Calculated properties

According to DD-RSH-CAM, a H interstitial in CsSbF₆ (caesium hexafluoroantimonate) (R3̄) (remark: further charges may be stable) has a transition level above valence band (+1/0) of 9.30 eV, a transition level below conduction band (+1/0) of 3.12 eV, a transition level above valence band (0/-1) of 9.40 eV and a transition level below conduction band (0/-1) of 3.02 eV. According to DFT-HSE06, a Cu interstitial in rutile tin(IV) oxide has a transition level above valence band (+2/+1) of 2.26 eV, a transition level below conduction band (+2/+1) of 0.58 eV and a transition level below conduction band (+1/0) of 0.03 eV. According to DFT-HSE06, a vacancy on the B sublattice in Ag₂BGaS₄ (I4̄) (remark: further charges may be stable) has a transition level above valence band (+1/-1) of 0.75 eV, a transition level below conduction band (+1/-1) of 2.07 eV, a transition level above valence band (-1/-3) of 1.46 eV and a transition level below conduction band (-1/-3) of 1.35 eV. According to DFT-HSE06, P vacancy in Zn2GeSiP4 (I-4) has a transition level above valence band (+1/0) of 0.72 eV, a transition level below conduction band (+1/0) of 1.17 eV, a transition level above valence band (0/-1) of 1.18 eV and a transition level below conduction band (0/-1) of 0.71 eV. At the r2SCAN with HSE06 band edges level, an O-for-Sb substitution in AlHf₂Pd₂Sb (I4̄2d) (remark: further charges may be stable) shows a transition level above valence band (0/-1) of 0.24 eV and a transition level below conduction band (0/-1) of 0.45 eV. At the DFT-HSE06 level, a Cl-for-S substitution in LaPS (Pnma) (site 4c at 0.01 0.25 0.31) shows a transition level above valence band (+1/0) of 0.72 eV and a transition level below conduction band (+1/0) of 0.02 eV. At the r2SCAN+rVV10 with HSE06 band edges level, a C-for-P substitution in BaCaP₂Zn (Cmc2₁) (site 4a at 0 0.16 0.55) shows a transition level above valence band (0/-1) of 0.52 eV and a transition level below conduction band (0/-1) of 0.68 eV. At the r2SCAN+rVV10 with HSE06 band edges level, a Sn-for-In substitution in BiIn₃S₄ (Cc) (site 4a at 0.03 0.39 0.78) shows a transition level above valence band (+1/0) of 1.19 eV and a transition level below conduction band (+1/0) of 0.01 eV. At the DD-RSH-CAM level, a Te-on-N antisite defect in Li₈N₂Te (I4₁md) (remark: further charges may be stable) shows a transition level above valence band (+1/0) of 3.95 eV and a transition level below conduction band (+1/0) of 0.03 eV. According to r2SCAN with HSE06 band edges, a H interstitial in Al₃BC₃ (P6₃cm) (remark: further charges may be stable) has a transition level above valence band (+1/-1) of 1.40 eV and a transition level below conduction band (+1/-1) of 1.17 eV. At the DD-RSH-CAM level, a Sb-for-Pb substitution in Li₈PbO₆ (octalithium plumbate) (R3̄) (remark: further charges may be stable) shows a transition level above valence band (+1/-1) of 4.82 eV and a transition level below conduction band (+1/-1) of 1.03 eV. According to DFT-HSE06, an Al-for-Mg substitution in AsCaMgSbSr (Cmc2₁) has a transition level above valence band (+1/0) of 1.54 eV and a transition level below conduction band (+1/0) of 0.02 eV. According to r2SCAN with HSE06 band edges, a N-for-O substitution in Ba₂O₃Zn (C2/c) (site 4e at 0 0.41 0.25) has a transition level above valence band (0/-1) of 2.09 eV and a transition level below conduction band (0/-1) of 2.32 eV. According to r2SCAN+rVV10 with HSE06 band edges, a vacancy on the Nb sublattice in Nb₂S₉ (P1̄) (site 2i at 0.41 0.4 0.36) (remark: further charges may be stable; From another starting structure this defect rearranged the whole cell, so a lower form exists, its energies are upper limits, and its levels may be wrong) has a transition level above valence band (+1/0) of 0.07 eV, a transition level below conduction band (+1/0) of 1.97 eV, a transition level above valence band (-1/-2) of 1.38 eV and a transition level below conduction band (-1/-2) of 0.66 eV. According to DFT-HSE06, a N-on-Al antisite defect in CuAu-ordered AlGaN₂ (P4̄m2) has a transition level above valence band (-1/-2) of 3.96 eV and a transition level below conduction band (-1/-2) of 0.21 eV. At the PBE0 level, a F-for-O substitution complexed with a Mg-for-Si substitution in alpha-quartz silicon(IV) oxide (P3₂21) (remark: the host may rearrange around F_O–Mg_Si(+2); the host may rearrange around F_O–Mg_Si(+1)) shows a transition level above valence band (+2/+1) of 0.89 eV. According to DFT-HSE06, the Se self-interstitial in Cd₃SSe₂ (Cc) has a transition level above valence band (+2/+1) of 0.14 eV, a transition level below conduction band (+2/+1) of 1.55 eV, a transition level above valence band (+1/0) of 0.50 eV and a transition level below conduction band (+1/0) of 1.19 eV. According to DD-RSH-CAM, a vacancy on the Sr sublattice in MgN₅O₂P₃Sr (P2₁/c) has a transition level above valence band (-1/-2) of 1.92 eV and a transition level below conduction band (-1/-2) of 5.03 eV. At the DFT-HSE06 level, an Al-on-S antisite defect in Al₄BaS₇ (Pmn2₁) (site 4b at 0.25 0.17 0.03) (remark: further charges may be stable) shows a transition level above valence band (+3/+1) of 1.50 eV, a transition level below conduction band (+3/+1) of 2.65 eV, a transition level above valence band (+1/-1) of 2.45 eV, a transition level below conduction band (+1/-1) of 1.70 eV, a transition level above valence band (-1/-3) of 3.53 eV and a transition level below conduction band (-1/-3) of 0.62 eV. According to r2SCAN+rVV10 with HSE06 band edges, the Cd self-interstitial in CdTe₂Zn (I4̄2d) (remark: further charges may be stable) has a transition level above valence band (+2/+1) of 1.08 eV, a transition level below conduction band (+2/+1) of 0.79 eV, a transition level above valence band (+1/0) of 1.43 eV and a transition level below conduction band (+1/0) of 0.45 eV. At the r2SCAN with HSE06 band edges level, the Si self-interstitial in chalcopyrite zinc silicon diphosphide (I4̄2d) shows a transition level above valence band (+2/0) of 1.08 eV, a transition level below conduction band (+2/0) of 0.91 eV, a transition level above valence band (0/-1) of 1.79 eV and a transition level below conduction band (0/-1) of 0.20 eV. According to DFT-HSE06, a Eu-for-Tm substitution in TmOI (thulium oxide iodide) (P4/nmm) (remark: 4f levels left out) has a transition level above valence band (0/-1) of 2.00 eV and a transition level below conduction band (0/-1) of 2.28 eV. At the r2SCAN with HSE06 band edges level, a Sm-for-Ag substitution in Ag₁₀O₁₃Si₄ (P1̄) (site 2i at 0.21 0.17 0.56) (remark: further charges may be stable; 4f levels left out) shows a transition level above valence band (+2/+1) of 1.42 eV, a transition level below conduction band (+2/+1) of 0.21 eV, a transition level above valence band (+1/0) of 1.58 eV and a transition level below conduction band (+1/0) of 0.05 eV. At the DFT-HSE06 level, a Sb-on-W antisite defect in O₆Sb₂W (P1̄) (site 2i at 0.27 0.77 -0.0) (remark: further charges may be stable) shows a transition level above valence band (0/-1) of 0.37 eV and a transition level below conduction band (0/-1) of 2.07 eV.